Formula; Symmetry; observed; Method; Result
monoclinic Ni2VO3(PO4); Cm, monoclinic; -; r2SCAN+U shifted to the HSE06 gap; "long-wavelength limit of the optical refractive index n∞ 2.03; optical dielectric constant 4.11; index of refraction n for 589 nm light 2.10; birefringence in the long-wavelength limit 0.101; optical anisotropy Δn (589 nm) 0.117; constringence 19"
C20H24Mo2N2O8; P-1; -; r2SCAN+rVV10 shifted to the HSE06 gap; "long-wavelength limit of the optical refractive index n∞ 1.87; optical dielectric constant 3.50; index of refraction n for 589 nm light 1.98; birefringence in the long-wavelength limit 0.387; optical anisotropy Δn (589 nm) 0.485; optical absorption edge at 1 μm⁻¹ (direct transitions only) 2.42 eV"
K3CaMn2Cl9; P-3m1; -; r2SCAN+U+rVV10 shifted to the HSE06 gap; "long-wavelength limit of the optical refractive index n∞ 1.68; optical dielectric constant 2.83; index of refraction n for 589 nm light 1.71; birefringence in the long-wavelength limit 0.001; optical anisotropy Δn (589 nm) 0.001; constringence 42"
rhombohedral BaZrF6; R-3m, rhombohedral; -; r2SCAN shifted to the HSE06 gap; "long-wavelength limit of the optical refractive index n∞ 1.53; optical dielectric constant 2.34; index of refraction n for 589 nm light 1.54; birefringence in the long-wavelength limit 0.029; optical anisotropy Δn (589 nm) 0.030; constringence 84"
BaAl2O4; P212121; BaAl2O4 (P63): refractive index = 1.683 (at 589 nm); r2SCAN shifted to the HSE06 gap; "long-wavelength limit of the optical refractive index n∞ 1.66; optical dielectric constant 2.76; index of refraction n for 589 nm light 1.68; birefringence in the long-wavelength limit 0.002; optical anisotropy Δn (589 nm) 0.003; constringence 58"
Mg7Al22O40; Cm; -; r2SCAN shifted to the HSE06 gap; "long-wavelength limit of the optical refractive index n∞ 1.68; optical dielectric constant 2.81; index of refraction n for 589 nm light 1.69; birefringence in the long-wavelength limit 0.005; optical anisotropy Δn (589 nm) 0.005; constringence 79"
trigonal Ra3SrSn2O6; P-3m1, trigonal; -; r2SCAN shifted to the HSE06 gap; "long-wavelength limit of the optical refractive index n∞ 2.10; optical dielectric constant 4.40; index of refraction n for 589 nm light 2.22; birefringence in the long-wavelength limit 0.066; optical anisotropy Δn (589 nm) 0.150; constringence 8.6"
monoclinic V2(SO4)3; C2/c, monoclinic; -; r2SCAN+U shifted to the HSE06 gap; "long-wavelength limit of the optical refractive index n∞ 1.78; optical dielectric constant 3.17; index of refraction n for 589 nm light 1.82; birefringence in the long-wavelength limit 0.071; optical anisotropy Δn (589 nm) 0.086; constringence 21"
monoclinic NaAc2OsO6; P2_1/c, monoclinic; -; r2SCAN shifted to the HSE06 gap; "long-wavelength limit of the optical refractive index n∞ 2.13; optical dielectric constant 4.52; index of refraction n for 589 nm light 2.21; birefringence in the long-wavelength limit 0.044; optical anisotropy Δn (589 nm) 0.074; optical absorption edge at 1 μm⁻¹ (direct transitions only) 2.81 eV"
tetragonal BaAg2O4; I4_1/a, tetragonal; -; r2SCAN shifted to the HSE06 gap; "long-wavelength limit of the optical refractive index n∞ 2.49; optical dielectric constant 6.22; index of refraction n for 589 nm light 2.76; birefringence in the long-wavelength limit 0.404; optical anisotropy Δn (589 nm) 0.534; optical absorption edge at 1 μm⁻¹ (direct transitions only) 2.52 eV"
EuGeRuO6; P312; -; r2SCAN shifted to the HSE06 gap; "long-wavelength limit of the optical refractive index n∞ 2.34; optical dielectric constant 5.46; index of refraction n for 589 nm light 2.61; birefringence in the long-wavelength limit 0.127; optical anisotropy Δn (589 nm) 0.294; optical absorption edge at 1 μm⁻¹ (direct transitions only) 2.54 eV"
rhombohedral La6TcO12; R-3, rhombohedral; -; r2SCAN shifted to the HSE06 gap; "long-wavelength limit of the optical refractive index n∞ 2.16; optical dielectric constant 4.66; index of refraction n for 589 nm light 2.23; birefringence in the long-wavelength limit 0.064; optical anisotropy Δn (589 nm) 0.059; optical absorption edge at 1 μm⁻¹ (direct transitions only) 1.69 eV"
monoclinic AgPuF5; C2/c, monoclinic; -; r2SCAN shifted to the HSE06 gap; "long-wavelength limit of the optical refractive index n∞ 1.73; optical dielectric constant 3.00; index of refraction n for 589 nm light 1.78; birefringence in the long-wavelength limit 0.099; optical anisotropy Δn (589 nm) 0.147; constringence 13"
orthorhombic Pb2SnS4; Cmmm, orthorhombic; -; r2SCAN shifted to the HSE06 gap+SOC; "long-wavelength limit of the optical refractive index n∞ 3.07; optical dielectric constant 9.43; index of refraction n for 589 nm light 3.55; birefringence in the long-wavelength limit 0.145; optical anisotropy Δn (589 nm) 0.316; optical absorption edge at 1 μm⁻¹ (direct transitions only) 1.29 eV"
orthorhombic CsGdZnO3; Cmcm, orthorhombic; -; r2SCAN shifted to the HSE06 gap; "long-wavelength limit of the optical refractive index n∞ 1.84; optical dielectric constant 3.40; index of refraction n for 589 nm light 1.88; birefringence in the long-wavelength limit 0.088; optical anisotropy Δn (589 nm) 0.094; constringence 36"
monoclinic Li3NdHo2Se6; C2/m, monoclinic; -; r2SCAN shifted to the HSE06 gap; "long-wavelength limit of the optical refractive index n∞ 2.47; optical dielectric constant 6.12; index of refraction n for 589 nm light 2.65; birefringence in the long-wavelength limit 0.112; optical anisotropy Δn (589 nm) 0.152; optical absorption edge at 1 μm⁻¹ (direct transitions only) 3.39 eV"
triclinic U3O8(OH)2; P-1, triclinic; -; r2SCAN shifted to the HSE06 gap; "long-wavelength limit of the optical refractive index n∞ 1.96; optical dielectric constant 3.83; index of refraction n for 589 nm light 2.01; birefringence in the long-wavelength limit 0.086; optical anisotropy Δn (589 nm) 0.089; constringence 25"
tetragonal Gd2MoO6; I-42m, tetragonal; -; r2SCAN shifted to the HSE06 gap; "long-wavelength limit of the optical refractive index n∞ 2.03; optical dielectric constant 4.12; index of refraction n for 589 nm light 2.07; birefringence in the long-wavelength limit 0.027; optical anisotropy Δn (589 nm) 0.030; constringence 32"
orthorhombic SrAcAl3O7; Cmm2, orthorhombic; -; r2SCAN shifted to the HSE06 gap; "long-wavelength limit of the optical refractive index n∞ 1.72; optical dielectric constant 2.95; index of refraction n for 589 nm light 1.73; birefringence in the long-wavelength limit 0.017; optical anisotropy Δn (589 nm) 0.018; constringence 58"
AsOF; P21; -; r2SCAN+rVV10 shifted to the HSE06 gap; "long-wavelength limit of the optical refractive index n∞ 1.73; optical dielectric constant 3.00; index of refraction n for 589 nm light 1.76; birefringence in the long-wavelength limit 0.077; optical anisotropy Δn (589 nm) 0.085; constringence 37"
tetragonal Rb2RuCl5F; I4mm, tetragonal; -; r2SCAN+rVV10 shifted to the HSE06 gap; "long-wavelength limit of the optical refractive index n∞ 1.85; optical dielectric constant 3.41; index of refraction n for 589 nm light 1.92; birefringence in the long-wavelength limit 0.018; optical anisotropy Δn (589 nm) 0.008; optical absorption edge at 1 μm⁻¹ (direct transitions only) 3.28 eV"
hexagonal Ce3AlVS7; P6_3, hexagonal; -; r2SCAN shifted to the HSE06 gap; "long-wavelength limit of the optical refractive index n∞ 2.44; optical dielectric constant 5.96; index of refraction n for 589 nm light 2.59; birefringence in the long-wavelength limit 0.001; optical anisotropy Δn (589 nm) 0.007; optical absorption edge at 1 μm⁻¹ (direct transitions only) 2.53 eV"
monoclinic K2GeSeS2; C2/m, monoclinic; -; r2SCAN+rVV10 shifted to the HSE06 gap; "long-wavelength limit of the optical refractive index n∞ 2.02; optical dielectric constant 4.07; index of refraction n for 589 nm light 2.10; birefringence in the long-wavelength limit 0.166; optical anisotropy Δn (589 nm) 0.198; constringence 17"
trigonal RbNp(PO4)2; P-3, trigonal; -; r2SCAN shifted to the HSE06 gap; "long-wavelength limit of the optical refractive index n∞ 1.74; optical dielectric constant 3.04; index of refraction n for 589 nm light 1.79; birefringence in the long-wavelength limit 0.032; optical anisotropy Δn (589 nm) 0.032; constringence 18"